formula	symmetry	system	method	remark	result
ordered Hf0.5Zr0.5N	#187	uniaxial ε_[1-100] = +1%, ε⊥ = 0	optB86b-vdW	doubtful	mean carrier speed at the Fermi energy 4.597 10⁵ m/s
Sn3Na	#221	+2.4% strain applied along the [001] axis	r2SCAN meta-GGA	doubtful	mean carrier speed at the Fermi energy 7.264 10⁵ m/s; strain energy per atom 1.570 meV/atom
Cu3Au-type Pt3Ti	-	-	DFT-LDA	-	mean carrier speed at the Fermi energy 2.612 10⁵ m/s
L11 NiCu	R-3m	-	TPSS	-	mean carrier speed at the Fermi energy 3.688 10⁵ m/s
Co2OS	#187	pressurized to 5 GPa	GGA-PBE	-	mean carrier speed at the Fermi energy 1.896 10⁵ m/s
4H-Ag	-	initial space group P63/mmc	GGA-PBE	doubtful	mean carrier speed at the Fermi energy 13.90 10⁵ m/s
AgLi	#221	at the lattice parameters of LiPt	GGA-PBE	doubtful	mean carrier speed at the Fermi energy 10.76 10⁵ m/s
Pb3Na	#221	-	GGA-PBEsol	doubtful	mean carrier speed at the Fermi energy 6.060 10⁵ m/s
TiS2	#164	+0.75% strain applied along the [11-20] axis	WC	-	mean carrier speed at the Fermi energy 3.422 10⁵ m/s
CdSnSbBi	R3m	-	r2SCAN meta-GGA	doubtful	mean carrier speed at the Fermi energy 8.251 10⁵ m/s
NiCuAl2	P-6m2	on the lattice of AgCuAl2	rSCAN	doubtful	mean carrier speed at the Fermi energy 5.931 10⁵ m/s
TeSe3	#123	-0.8% strain applied along the [001] axis	r2SCAN+D3(BJ)	-	mean carrier speed at the Fermi energy 13.03 10⁵ m/s; strain energy per atom 0.951 meV/atom; stress along the uniaxial loading direction (positive for tension) -1.149 GPa
Cu3Au-type PtNi3	-	-	r2SCAN meta-GGA	doubtful	mean carrier speed at the Fermi energy 2.765 10⁵ m/s
InCuNiCo	#216	-	DFT-LDA	-	mean carrier speed at the Fermi energy 2.433 10⁵ m/s
TiGe	#194	-	GGA-PBE	doubtful	mean carrier speed at the Fermi energy 2.700 10⁵ m/s
BiSnNi2	#187	at the lattice parameters of Cu2SnBi	GGA-PBE	doubtful	mean carrier speed at the Fermi energy 5.940 10⁵ m/s
L12-ordered Pt3Cu	-	-	GGA-PBE	doubtful	mean carrier speed at the Fermi energy 3.863 10⁵ m/s
Hg3Sb	#25	at the lattice parameters of Ag3Sb	GGA-PBE	doubtful	mean carrier speed at the Fermi energy 9.855 10⁵ m/s
Cd2Al	#139	at the lattice parameters of AlAu2	GGA-PBE	doubtful	mean carrier speed at the Fermi energy 12.73 10⁵ m/s
ZrN	#194	(10-10) in-plane biaxial strain of +0.75%	GGA-PBE	doubtful	mean carrier speed at the Fermi energy 4.530 10⁵ m/s
GaCuOSe	#156	at the lattice parameters of CuGaOTe	SCAN	doubtful	mean carrier speed at the Fermi energy 3.269 10⁵ m/s
NaCl-type CdSe	-	-	PW91	-	mean carrier speed at the Fermi energy 4.151 10⁵ m/s
Rh2TiZn	#225	-	WC	-	mean carrier speed at the Fermi energy 4.523 10⁵ m/s
simple cubic Sb	-	-	rev-vdW-DF2	-	mean carrier speed at the Fermi energy 15.82 10⁵ m/s